DFT results

Si(100)-(2×1):H with one H on each dimer atom, etch step (*Ge)2(*SiH)SiF + HF(g) + H2O(g) → (*Ge)(*SiH)SiF2 + *GeH + H2O(g) (HF breaking the Si-Ge back bond, with H2O as the proton's relay; Ge in place of two of the site's Si neighbours), lateral cell area of 1.18 nm² by r2SCAN+rVV10 (remark: the saddle covers only a later part of the step) => silicon-fluorine distance in the transition-state geometry, for the bond that forms 1.65 angstrom, oxygen-hydrogen distance in the transition-state geometry, for the bond that forms 0.98 angstrom, germanium-hydrogen distance in the transition-state geometry, for the bond that forms 1.92 angstrom, interatomic F-H distance in the activated complex (bond cleaved by the reaction) 1.69 angstrom, interatomic O-H distance in the activated complex (bond cleaved by the reaction) 1.14 angstrom, interatomic Si-Ge distance in the activated complex (bond cleaved by the reaction) 3.14 angstrom